* BaSrCoPb3 (Fddd): DFT (PBE) net moment 0.00 μB/atom
* FeCoSi (Pnma), external pressure of 10 GPa: HSE06 hybrid DFT (remark: doubtful: the cells may be in different spin or electronic states, so their differences needn't come from the stated change) net moment 1.10 μB/atom
* Fe3Co3Ni2 (Immm): AM05 net moment 1.79 μB/atom
* BaRhWO6 (P312): DFT (PBEsol) net moment 0.11 μB/atom
* NiCr2TiSe6 (R3): MS0 net moment 0.40 μB/atom
* Rb2NaCrI6 (P-3m1): DFT (PBEsol) net moment 0.30 μB/atom
* Fe5Co2Ni (R3m), +3.6% biaxial strain in the (0001) plane, other dimensions held: HSE06 hybrid DFT net moment 2.49 μB/atom
* Cr4Al11 (P-1), at 12 GPa: DFT (PBEsol) (remark: doubtful: the cells may differ in a second way, such as a distortion that only some of them made, so their differences needn't come from the stated change) net moment 0.00 μB/atom
* Co7In (Fm-3m): DFT (PBEsol) net moment 1.28 μB/atom
* VMnIrRh (Pmmm), +4.5% equibiaxial strain in (001): r2SCAN meta-GGA (remark: doubtful) net moment 0.54 μB/atom
* Fe3Au5 (P2/m): DFT-LDA (remark: not the ground state) net moment 0.00 μB/atom
* NbCo2Pb (Fm-3m), on the lattice of NbCo2Sn: SCAN net moment 0.75 μB/atom